DFT results

| Formula | Space group | Case | Theory | Remark | Largest spin moment on one atom [μB] |
|---|---|---|---|---|---|
| CeMnCuGe2 | I-4m2 | - | LDA | - | 2.736 |
| ordered VTa<sub>0.5</sub>Nb<sub>0.5</sub>O<sub>4</sub> | Cmm2, No. 35 | spins ferromagnetic | r²SCAN | - | 1.823 |
| C<sub>4</sub>H<sub>14</sub>F<sub>2</sub>CoN<sub>2</sub>O<sub>6</sub> | P2<sub>1</sub>/c, No. 14 | - | HSE06 | - | 2.740 |
| vanadium ditelluride | P6<sub>3</sub>mc, No. 186 | at 1 GPa | LDA | doubtful | 0.000 |